Computed values

| Compound | Method | Remark | Electron barrier height [eV] |
|---|---|---|---|
| a-Pr0.6Ge0.4O1.7/GaN interface | r2SCAN with hybrid band edges | a learned potential made the glass; this method failed a lab check: barrier for electrons; 4f levels left out | 1.646 |